{"formula": "2H-aluminum nitride", "case": "Zr–S defect pair (ZrAl–SN), charge +1, spin 1/2, about Cs symmetry, nucleus: Al with 3 N at 1.85 to 1.86 Å and 1 S at 2.20 Å, 3.75 Å from the atom with the most spin, mean of 2 alike", "xc": "PBEsol on HSE06 geometries", "remark": "the isotropic part lacks core polarization", "²⁷Al isotropic hyperfine coupling constant [MHz]": 6.80, "²⁷Al anisotropic hyperfine constant b (A∥ = a + 2b) [MHz]": 0.96}
{"formula": "BOC(CF3)(CHC(CF3)(O))* dissociation to B* + hfac* on the (100) facet of iridium", "case": "hfac: hexafluoroacetylacetonate", "xc": "optB88-vdW//rev-vdW-DF2", "remark": "the same calculation in rev-vdW-DF2 missed its lab check", "Ea from the adsorbed reactant [eV]": 1.12}
{"formula": "reaction HCOOH* → HCO* + OH* on Rh(111) precovered with 1.9 (EtCp) per nm²", "case": "slab cell with a surface area of 1.57 nm²", "xc": "harmonic transition-state theory on rev-vdW-DF2", "remark": "this method missed its lab check on clean surfaces' barriers", "log10 k_fwd (s⁻¹) at 200 °C": 8.4, "log10 k_fwd (s⁻¹) at 300 °C": 9.1, "log10 k_fwd (s⁻¹) at 400 °C": 9.6, "log10 of the site-normalized backward rate constant in s⁻¹ at unit coverages, 300 °C": 7.2}
{"formula": "HfSSe/SnS2 heterobilayer (HfSSe on top, ordered S-Hf-Se from the bottom) at the midpoint between the AbC AbC and AbC BcA stackings", "case": "bottom-up stacking notation, uppercase anions, strained into a commensurate 1×1 cell", "xc": "optB86b-vdW", "remark": "not checked against measurements", "change in electrostatic potential from the bottom vacuum to the top vacuum [mV]": 34.0}
{"formula": "zircon (ZrSiO4)", "case": "H–H defect pair (H_{i}–H_{i}), charge +1, spin 1/2, about C1 symmetry, nucleus: Zr with 8 O at 2.16 to 2.49 Å, with the most spin", "xc": "HSE", "remark": "hardly checked against measurements for such a metal; this charge is never the stable one; much of the isotropic part may be the PAW potential's error; the isotropic part is numerically unsure by about 3 MHz; the orbital term is left out, and may be large; the isotropic part lacks core polarization", "⁹¹Zr principal hyperfine coupling constant of smallest magnitude [MHz]": 116, "⁹¹Zr hyperfine interaction tensor eigenvalue of second-largest magnitude [MHz]": 148, "zirconium-91 principal hyperfine coupling (largest in magnitude) [MHz]": 208}
{"formula": "5-coordinated surface site of GaF3 (01-12)", "case": "ligand transfer F* + GeCl4 → Cl* + GeFCl3, which hands Cl to a top Ga atom (originally bonded to 5 F), 2.01 nm² slab cell", "xc": "transition-state theory on RPBE//r2SCAN+rVV10", "remark": "r2SCAN+rVV10 missed its lab check on barriers; this method's largest rise lies between other states", "log10 of the pseudo-first-order rate constant in s⁻¹ per free site, from the gas at 1 Torr and 150 °C": -10.2, "log10 of the pseudo-first-order rate constant in s⁻¹ per free site, from the gas at 1 Torr and 250 °C": -8.2, "log10 of the pseudo-first-order rate constant in s⁻¹ per free site, from the gas at 1 Torr and 350 °C": -6.9}
{"formula": "amorphous InGaZnO4 (cooled at 3 K/ps)", "case": "O atom (neighbours Ga at 1.91 Å (which has 5 O), In at 2.07 Å (5 O), In at 2.12 Å (5 O); 2.42 Å from the defect) at an O vacancy (charge +2; the missing O was bonded to 3 In and 1 Zn; nearest metals In at 2.2 Å, In at 2.3 Å, In at 2.6 Å, Zn at 2.7 Å and Ga at 3.1 Å), 1 eV broadening, energy scale calibrated to ZnO's measured peak", "xc": "r2SCAN with a full core hole", "remark": "not checked against measurements; a learned potential made the glass", "O K-edge absorption intensity at the top of peak 1 of 5 (as a cross section) [Mb]": 0.82, "peak absorption cross section at the oxygen K edge (2nd peak out of 5) [Mb]": 0.78, "peak absorption cross section σ_peak at the oxygen K edge (3rd peak out of 5) [Mb]": 0.79, "O K-edge absorption cross section at the 4th of 5 peaks [Mb]": 0.80, "O K-edge absorption cross section at the 5th of 5 peaks [Mb]": 0.39}
{"formula": "trigonal silicon nitride", "sg": "P31c", "case": "α-Si3N4 prototype, [0001] tension, other five stress components relaxed", "xc": "r²SCAN", "volume strain εV in tension at ε = 15% [%]": 7.8, "volume strain εV in tension at ε = 17.5% [%]": 9.0, "volume strain εV in tension at ε = 20% [%]": 10.0, "volume strain εV in tension at ε = 22.5% [%]": 11.0, "volume strain εV in tension at ε = 25% [%]": 12.1, "volume strain εV in tension at ε = 27.5% [%]": 12.9}